Simulation summary

| formula | space group | functional | magnetic moment [μ_B/atom] |
|---|---|---|---|
| uranium trioxide | No. 71 | r²SCAN+D4 | 0.00 |